First-principles data

With rev-vdW-DF2, we obtain for trigonal Ti₃STe₅ (space group P3m1) ((0001) biaxial strain, ε = +2%) a density of states within about 0.2 eV of the Fermi energy of 0.543 states/eV per atom, a strain energy Es of 5.630 meV atom⁻¹ and a direction-averaged in-plane stress σip (positive for tension) of 1.810 GPa.
Calculations on hexagonal WAu₅ (space group P6̄2m) with v2-sregTM yield a density of states within about 0.2 eV of the Fermi energy of 0.602 states/eV per atom.
With DFT (PBEsol), we obtain for rhombohedral Cu₆Ge (space group R3̄m) (constrained to the Cu₆Sn lattice) a density of states within about 0.2 eV of the Fermi energy of 0.303 states/eV per atom.
Calculations on trigonal Cr₂Fe (space group P3̄m1) with LDA (VWN) yield a density of states within about 0.2 eV of the Fermi energy of 1.144 states/eV per atom, a mean carrier speed at the Fermi energy of 3.121 10⁵ m/s, a spin polarisation in the vicinity of the Fermi level of 32.29 % and a maximum local spin moment of 1.605 μB.